DFT results

A (001)-cut slab of Mg₂ZnO₃ (about 13 Å thick ({100} on the underlying cubic axes), with Hg for the outermost Zn) was studied in HSE12s, where its calculated bandgap energy equals 0.25 eV. Within GGA-PBEsol, the (0001) surface of AcAt3 (space group P63/m) (12.3 Å film) is found to have a calculated bandgap energy of 2.30 eV. Within GGA-PBEsol, Ca₄Ag₂Ga(101̄1) (space group R3̄m, #166) (13.1 Å film) is found to have a calculated bandgap energy of 0.00 eV. A (001)-cut slab of Nb₂Cu (about 9 Å thick, with V for the outermost Nb) was studied in v2-sregTM, where its calculated bandgap energy equals 0.00 eV.